We ran r2SCAN on the point defect Cu_i in Hf2NbC2 [#15] and found that its binding energy of a single interstitial Cu atom is -1.80 eV, its volume change on inserting one Cu atom is 11.4 Å^3 and its change in total magnetic moment of the cell on adding one Cu atom is 0.00 μB.